Q: What does r2SCAN+rVV10//rev-vdW-DF2 give for the reaction 6 AlH3(N(CH3)3)(g) + 2 WOF4(g) → W(s) + WO2F2(g) + 6 AlF(g) + 6 N(CH3)3(g) + 9 H2(g) (remark: this method missed its lab check, putting depositions too far uphill)?
A: The ZPE-uncorrected reaction energy (electronic energies only) is 6.55 eV, the free energy change of the reaction at 200 °C, 1 bar of each gas is -3.00 eV, the free energy change of the reaction at 300 °C, 1 bar of each gas is -4.85 eV and the free energy change of the reaction at 400 °C, 1 bar of each gas is -6.70 eV.